DFT results

We ran TPSSh on PdTl<sub>2</sub>Br<sub>4</sub>Cl<sub>2</sub> (space group I4/mmm) and found that its computed bandgap is 1.02 eV.
When Ru2CoNiAl4 (space group P4mm) is calculated with TM, the computed bandgap is 0.00 eV.
When NiPt3Se4 (space group Fmmm) is calculated with HSE06 (remark: doubtful), the computed bandgap is 0.73 eV.
We ran DD-r2SCANH on CsAgPtF<sub>6</sub> (space group P312) and found that its computed bandgap is 6.75 eV.
We ran PBEsol+D3(BJ) on Zn<sub>3</sub>InAlTe<sub>6</sub> (space group R3) and found that its computed bandgap is 1.10 eV.
We ran SOGGA11 on C<sub>28</sub>H<sub>15</sub>N<sub>5</sub> (space group P-1) (at 2 GPa) and found that its computed bandgap is 0.00 eV.
When ZrPt2SSe5 (space group P3m1) is calculated with HSE06+D3(BJ), the computed bandgap is 0.00 eV.
We ran HSE06 on Ba<sub>4</sub>Hf<sub>3</sub>S<sub>10</sub> (space group I4/mmm) (+2.4% shear strain between [100] and [001]) and found that its computed bandgap is 1.41 eV.